First-principles data

Calculations on a two-dimensional (2D) nanosheet of W2S3Te (space group C2/m, monoclinic) (4 layers thick) with HSE06+D3(BJ) yield a calculated direct gap E_g,dir of 1.874 eV and a harmonic average of the effective mass of holes over crystal directions of 0.634 m_0.

With mBEEF, we obtain for Cu3AsTe4 (space group Fmm2, orthorhombic) an average DOS within approximately ±0.4 eV of the Fermi level of 0.386 states/eV per atom.

With HSE06, we obtain for Co5IrPd6 (space group Cm, monoclinic) (short dopant–dopant distance) (remark: doubtful: the cells may be in different spin or electronic states, so their differences needn't come from the stated change) an average DOS within approximately ±0.4 eV of the Fermi level of 0.343 states/eV per atom, a degree of spin polarisation around E_F of -30.65 %, a M_tot per cell of 27.71 μB and a largest local magnetic moment (spin contribution) of 2.450 μB.

Calculations on Pd2AuAg2In2(100) (space group C2/m, monoclinic) (9.1 Å thin film) with HSE06 yield a calculated E_g of 0.00 eV.

Calculations on Ti2Sn(001) (space group I4/mmm, tetragonal) (18.0 Å thin film) with LDA yield a surface formation energy of 2.99 J/m^2.

With LDA, we obtain for CaTl2Br4(100) (space group C2/m, monoclinic) (12.2 Å thin film) a calculated E_g of 3.26 eV.

Calculations on beta-PtAl(110) (6.5 Å thin film) with vdW-DF-cx (remark: doubtful: it includes the strain energy of another functional's geometry) yield a surface formation energy of 1.36 J/m^2.

Calculations on NiAu3(110) (space group P4/mmm, tetragonal) (8.2 Å thin film) with EAM (force field) yield a surface formation energy of 1.15 J/m^2.

Calculations on a Sn atom occupying an In lattice site (SnIn) (next to 4 P) in In2Al5P4Sb3 (space group Cm, monoclinic) (10% Sn doping) with r²SCAN yield a M_tot per cell of 1 μB and a largest local magnetic moment (spin contribution) of 0.167 μB.

Calculations on a neutral In vacancy defect (VIn) in Ti4ZnInN2 (space group P-6m2, hexagonal) (supercell of 32 atoms) with HSE06 yield an average DOS within approximately ±0.4 eV of the Fermi level of 0.393 states/eV per atom.

Calculations on a neutral Mo-on-W antisite defect (MoW) in NbWMo2 (space group P4/mmm, tetragonal) (supercell of 32 atoms) with r²SCAN yield a mean outward NN displacement Δr around the defect of -0.002 Å and a maximum host-atom displacement Δr_max of 0.003 Å.

With PBEsol+SOC, we obtain for Ti4FeZn (space group P4/mmm, tetragonal) an average DOS within approximately ±0.2 eV of the Fermi level of 0.688 states/eV per atom.